Simulation summary

Calculations on Zn substituting for Al complexed with Ge substituting for Al in AlN (lowest-energy configuration for each charge state) with r2SCAN meta-GGA (remark: the pair may not be bound; not checked against measurements) yield a relaxation volume in charge state -2 with the Fermi level at the valence band maximum of 13.5 Å3, a V_rel (q = -2, EF = CBM) of 0.0 Å3, a ∂E^f/∂ε_biax, (001) plane, tensile ε > 0, q = -2, EF = VBM of -339 meV/%, a lowest slope of formation energy vs. tensile strain among defect orientations, uniaxial stress along [100], charge -2, Fermi level at the valence band maximum of -126 meV/% and an upper limit over orientations of the formation energy vs. tensile strain slope, uniaxial stress along [100], charge -2, Fermi energy at the valence band edge of -115 meV/%.

With r2SCAN+rVV10, we obtain for the band of the Mo-O stretch of O bonded to Mo (the higher in wavenumber of 2 such; one mode per cell) at the reacting site after the step O-SiMe3* + MoO2Cl2 → O-MoO2Cl* + SiMe3Cl (earlier: SiMe3(NMe2) binds at O-H and loses NMe2 as HNMe2) on hydroxylated (101) face of α-cristobalite SiO2 with 4.9 OH nm⁻² present as single silanols (1.6 nm² surface cell) (remark: such values missed their lab check in r2SCAN+rVV10; the product may have lower forms) a wave number (harmonic) of 1015 cm⁻¹ and a harmonic frequency of the deuterated isotopologue (D replacing H) of 1012 cm⁻¹.

With r2SCAN meta-GGA, we obtain for an In atom (bonded to 6 O; 3.63 Å from the defect) at an O vacancy holding two H (charge 0; as two H on metals; the missing O was bonded to 1 In and 2 Zn; nearest metals Zn at 2.0 Å, In at 2.0 Å, Zn at 2.3 Å, In at 3.2 Å and Ga at 3.5 Å) in amorphous 3:1:2 indium-gallium-zinc oxide (remark: such values missed their lab check, which had only other elements; a learned potential made the glass) a ¹¹⁵In NQCC (C_Q) of -187 MHz and an EFG asymmetry parameter η of 0.60.

With PBEsol ΔSCF on r2SCAN geometries, we obtain for an O self-interstitial complexed with Hf substituting for La in hexagonal La2O3 [P-3m1, trigonal] (charge +1, on the O site with 6 La at 2.73 Å, atom: O with 1 O at 1.47 Å, 1 Hf at 2.24 Å and 3 La at 2.50 to 3.11 Å, part of the defect) (remark: such values missed their lab check) an O 1s core-level shift with respect to the site-averaged pristine bulk value of 2.86 eV.